- FeOs2O6 (C2/m): r²SCAN+U E_compound − E_competing phases 26 meV/atom, DOS at the Fermi level 0.08 per eV per atom